Sc3Pd4Zn in R-3m was studied in r²SCAN, where its interband ε2 (0.5 eV) equals 90, its interband ε2 (0.75 eV) equals 33, its interband ε2 (1 eV) equals 17, its interband ε2 (1.25 eV) equals 9.6, its interband ε2 (1.5 eV) equals 6.8 and its interband ε2 (2 eV) equals 5.6.

Within r²SCAN, ScMg3Pt12 in P4/mmm is found to have an elastic constant (C11) of 295 GPa, an elastic constant (C12) of 167 GPa, an elastic constant (C13) of 167 GPa, an elastic constant (C33) of 290 GPa, an elastic constant (C44) of 114 GPa and an elastic constant (C66) of 115 GPa.